formula, symmetry, case, method, "r_min(Pb–Se), charge state q = +2 [Å]", "Pb off-site displacement, q = +2 [Å]", "r_min(Pb–Se), charge state q = +1 [Å]", "Pb off-site displacement, q = +1 [Å]", "r_min(Pb–Se), charge state q = 0 [Å]", "Pb off-site displacement, q = 0 [Å]"
ordered Mg₀.₁₂₅Zn₀.₈₇₅Se, "F-43m, cubic", "Pb atom occupying a Mg lattice site, chemically ordered alloy", DD-RSH-CAM, 2.62, 0.03, 2.73, 0.03, 2.82, 0.25